Calculated properties

crystal	system	functional	remark	result
the reaction MoO(OH)I2* → MoO2I2* + H* on Mo(321)	-	harmonic transition-state theory on RPBE//rev-vdW-DF2	a bond is so stretched that an adsorbate may be little more than its pieces; the barrier may be far too high, as the path may not begin at the reactant's lowest pose	log10 k_fwd (s⁻¹) at 200 °C 4.6; log10 k_fwd (s⁻¹) at 300 °C 6.1; log10 k_fwd (s⁻¹) at 400 °C 7.2
reaction CoO(Cp)* → Co(Cp)* + O* on Co(0001)	-	harmonic transition-state theory on RPBE//rev-vdW-DF2	the barrier may be too low, as DFT didn't follow the whole path; the barrier may be far too high, as the path may not begin at the reactant's lowest pose	log10 k_fwd (s⁻¹) at 200 °C -1.8; log10 k_fwd (s⁻¹) at 300 °C 0.7; log10 k_fwd (s⁻¹) at 400 °C 2.4; log10 of the reverse rate constant in s⁻¹ at 300 °C, per site at unit coverages -0.2
dissociation of adsorbed AlCl3F into AlCl2F* and Cl* on Al-terminated Al3Ti(110)	-	harmonic transition-state theory on rev-vdW-DF2	this method missed its lab check on barriers	log10 k_fwd (s⁻¹) at 200 °C 12.3; log10 k_fwd (s⁻¹) at 300 °C 12.3; log10 k_fwd (s⁻¹) at 400 °C 12.3; log10 of the reverse rate constant in s⁻¹ at 300 °C, per site at unit coverages 9.5
the reaction Rh(acac)(CO)2* → Rh(CH3C(O)CHC(CH2)O)(CO)2* + H* on Rh(111) precovered with 23.5 B per nm²	1.57 nm² cell, acac: acetylacetonate	harmonic transition-state theory on optB88-vdW//rev-vdW-DF2	the same calculation in rev-vdW-DF2 missed its lab check on clean surfaces' barriers; the surface itself rearranges; the layer has a lower arrangement that the search missed; the barrier may be too high, as the path starts above the reactants' lowest state; the search may have missed a lower arrangement of the layer; may be too fast, as any rise to the separated fragments isn't counted	log10 k_fwd (s⁻¹) at 200 °C -10.7; log10 k_fwd (s⁻¹) at 300 °C -6.8; log10 k_fwd (s⁻¹) at 400 °C -4.0
the reaction Ir(EtCp)(chd)* + O* → Ir(cyclo[CH2CHCHCHCHCH])(EtCp)* + OH* on Ir(211)	chd: 1,3-cyclohexadiene	harmonic transition-state theory on r2SCAN+rVV10//rev-vdW-DF2	the same calculation in rev-vdW-DF2 missed its lab check on barriers; a much lower path may exist	log10 of the forward rate coefficient in s⁻¹ per surface site at 200 °C, for unit coverages of the reactants -6.8; log10 of the forward rate coefficient in s⁻¹ per surface site at 300 °C, for unit coverages of the reactants -3.4; log10 of the forward rate coefficient in s⁻¹ per surface site at 400 °C, for unit coverages of the reactants -1.1; log10 of the reverse rate constant in s⁻¹ at 300 °C, per site at unit coverages -13.5
surface step CH3* + O* → CH2* + OH* on the (111) face of nickel	-	harmonic transition-state theory on optB88-vdW//rev-vdW-DF2	the same calculation in rev-vdW-DF2 missed its lab check on barriers	log10 of the forward rate coefficient in s⁻¹ per surface site at 200 °C, for unit coverages of the reactants 0.0; log10 of the forward rate coefficient in s⁻¹ per surface site at 300 °C, for unit coverages of the reactants 2.2; log10 of the forward rate coefficient in s⁻¹ per surface site at 400 °C, for unit coverages of the reactants 3.9; log10 of the reverse rate constant in s⁻¹ at 300 °C, per site at unit coverages 4.1
loss of one H atom from adsorbed SiH2F2 to the surface, forming SiHF2* and H*, on Si-terminated WSi2(112) in the tetragonal phase	-	harmonic transition-state theory on r2SCAN+rVV10//rev-vdW-DF2	the same calculation in rev-vdW-DF2 missed its lab check on barriers	log10 k_fwd (s⁻¹) at 200 °C 8.5; log10 k_fwd (s⁻¹) at 300 °C 9.0; log10 k_fwd (s⁻¹) at 400 °C 9.3; log10 of the reverse rate constant in s⁻¹ at 300 °C, per site at unit coverages -1.3; log10 of the reactive sticking probability at 300 °C -4.0
splitting of adsorbed TaNBr4 into adsorbed TaNBr3 and one bromine adatom on the nitrogen-terminated (10-11) plane of epsilon-phase TaN	-	harmonic transition-state theory on rev-vdW-DF2	this method missed its lab check on barriers	log10 k_fwd (s⁻¹) at 200 °C 10.5; log10 k_fwd (s⁻¹) at 300 °C 10.8; log10 k_fwd (s⁻¹) at 400 °C 11.0; log10 of the reverse rate constant in s⁻¹ at 300 °C, per site at unit coverages -1.0
the reaction cyclo[C(CH(CH3)2)CH2CH2CH(CH3)CH2CH2]* → cyclo[C(CH(CH3)2)CH2CH2CH(CH3)CH2CH]* + H* on Ru(0001)	-	harmonic transition-state theory on r2SCAN+rVV10//rev-vdW-DF2	the same calculation in rev-vdW-DF2 missed its lab check on barriers	log10 k_fwd (s⁻¹) at 200 °C 7.5; log10 k_fwd (s⁻¹) at 300 °C 8.5; log10 k_fwd (s⁻¹) at 400 °C 9.2; log10 of the reverse rate constant in s⁻¹ at 300 °C, per site at unit coverages -0.6
*CCCHCHCHO → *CHCHCHCC + *O over Cu(111)	-	harmonic transition-state theory on optB88-vdW//rev-vdW-DF2	the same calculation in rev-vdW-DF2 missed its lab check on barriers	log10 k_fwd (s⁻¹) at 200 °C -4.1; log10 k_fwd (s⁻¹) at 300 °C -1.3; log10 k_fwd (s⁻¹) at 400 °C 0.7; log10 of the reverse rate constant in s⁻¹ at 300 °C, per site at unit coverages 5.1
the reaction SiF2CH3* → SiFCH3* + F* on Si-terminated tetragonal MoSi2(112)	-	harmonic transition-state theory on optB88-vdW//rev-vdW-DF2	the same calculation in rev-vdW-DF2 missed its lab check on barriers; no saddle was found on the path	log10 k_fwd (s⁻¹) at 200 °C 8.0; log10 k_fwd (s⁻¹) at 300 °C 8.9; log10 k_fwd (s⁻¹) at 400 °C 9.5; log10 of the reverse rate constant in s⁻¹ at 300 °C, per site at unit coverages 8.8
dissociation of adsorbed SiCl2I2 into SiClI2* and Cl* on Si-terminated C54 TiSi2(111)	-	harmonic transition-state theory on r2SCAN+rVV10//rev-vdW-DF2	the same calculation in rev-vdW-DF2 missed its lab check on barriers	log10 k_fwd (s⁻¹) at 200 °C 3.3; log10 k_fwd (s⁻¹) at 300 °C 4.9; log10 k_fwd (s⁻¹) at 400 °C 6.1; log10 of the reverse rate constant in s⁻¹ at 300 °C, per site at unit coverages -2.6; log10 of the reactive sticking probability at 300 °C -7.6